Computed values

BCl3 adsorbed on fluorinated α-Al2O3(0001), with 15.3 bridging F per nm², coverage 0.73 per nm², intact by rev-vdW-DF2//r2SCAN+rVV10 (remark: not checked against measurements) -> adsorption energy (negative if bound) -0.26 eV
atomic F adsorbed on bare Ge(111), with adatoms and rest atoms (2×2), coverage of 0.60 nm⁻² by RPBE-D3//r2SCAN+rVV10 (remark: the same calculation in r2SCAN+rVV10 missed its lab check; the gap nearly closes, so it's sensitive to the cell and method) -> adsorption energy (negative if bound) -4.17 eV, Ead referenced to 0.5 F₂ -3.19 eV
HBr on wurtzite ZnO(0001) hydroxylated with 5.6 bridging OH per square nanometre, 0.92 intact molecules per nm² by ωB97M-V//r2SCAN+rVV10 (remark: not checked against measurements; the slab has an unscreened polarization field; at best metastable, as a reacted form is lower in r2SCAN+rVV10; a bond of the surface opens) -> adsorption energy (negative if bound) -0.19 eV
CHF₃ on Si(100)-(2×1) with each dimer atom capped by a single F, 0.85 intact molecules per nm² by RPBE-D3//r2SCAN+rVV10 (remark: not checked against measurements) -> adsorption energy (negative if bound) -0.14 eV
AlMe2Cl adsorbed on hydroxylated monoclinic ZrO2(-111), with 2.3 terminal OH, 2.3 bridging OH and 2.3 H2O per nm², coverage 0.75 per nm², intact by r2SCAN+rVV10 (remark: not checked against measurements; counts from the monomer, though the vapour can be largely dimers; a bond of the surface opens) -> adsorption energy (negative if bound) -2.27 eV
Al(CH₃)₃ adsorbed on the Ru (0001) facet by r2SCAN+rVV10//rev-vdW-DF2 (remark: the same calculation in rev-vdW-DF2 missed its lab check; some starts fell apart, so it may be short-lived) -> adsorption energy E_ads (negative = bound) -2.34 eV, E_form (ref. Al(s), CH₄(g), H₂(g)) -0.16 eV
ZnI₂ adsorbed on the Cu (111) facet by rev-vdW-DF2 (remark: this method missed its lab check; an adsorbate has partly split; close to its periodic image, so may depend on the cell's size; some starts fell apart, so it may be short-lived) -> adsorption energy E_ads (negative = bound) -1.90 eV, E_form (ref. Zn(s), HI(g), H₂(g)) -3.18 eV
BuPO3H2 adsorbed on 4H-SiC(0001), with one OH on each top Si atom, 0.56 intact molecules per nm² by HSE06-D3//r2SCAN+rVV10 (remark: not checked against measurements; an idealized termination) -> adsorption energy (negative if bound) -1.07 eV
Al(CH₃)Br₂ adsorbed on the Mo (111) facet by optB88-vdW//rev-vdW-DF2 (remark: the same calculation in rev-vdW-DF2 missed its lab check) -> adsorption energy E_ads (negative = bound) -3.61 eV, formation energy referenced to solid Al and gas-phase HBr, CH₄ and H₂ -5.36 eV
H₂ on CO-precovered Rh(111) (9.9 CO/nm²), surface cell area 1.01 nm² by optB88-vdW//rev-vdW-DF2 (remark: the same calculation in rev-vdW-DF2 missed its lab check on clean surfaces) -> adsorption energy E_ads (negative = bound) -0.08 eV
In(acac)3 adsorbed on bare bixbyite In2O3(111), coverage 0.56 per nm², intact by r2SCAN+rVV10 (remark: not checked against measurements; partly dissociated, with a bond stretched by over 18%) -> adsorption energy (negative if bound) -3.31 eV
HCl adsorbed on bare β-Ga2O3(010), coverage 0.73 per nm², intact by r2SCAN+rVV10 (remark: not checked against measurements; the surface is metastable, as it has a lower form; at best metastable, as a reacted form is lower in r2SCAN+rVV10) -> adsorption energy (negative if bound) -0.39 eV
pyridine adsorbed on Ir(111), with a quarter layer of O in fcc hollows (2×2), 0.98 intact molecules per nm² by vdW-DF2 (remark: not checked against measurements; at best metastable, as a reacted form is lower in r2SCAN+rVV10) -> adsorption energy (negative if bound) -1.12 eV
GaMe3 adsorbed on bare monoclinic HfO2(001), coverage 0.95 per nm², intact by rev-vdW-DF2//r2SCAN+rVV10 (remark: not checked against measurements; the surface is metastable, as it has a lower form) -> adsorption energy (negative if bound) -1.22 eV
GaN(101̄0) with one NH₂ on each top Ga and one H on each top N, with adsorbed HF, 1.01 intact molecules per nm² by ωB97M-V//r2SCAN+rVV10 (remark: not checked against measurements; at best metastable, as a reacted form is lower in r2SCAN+rVV10) -> adsorption energy (negative if bound) -0.52 eV
atomic O adsorbed on bare rutile SnO2(110), coverage 0.78 per nm² by RPBE-D3//r2SCAN+rVV10 (remark: not checked against measurements; depends on the slab's thickness) -> adsorption energy (negative if bound) -2.22 eV, Ead referenced to 0.5 O₂ 0.68 eV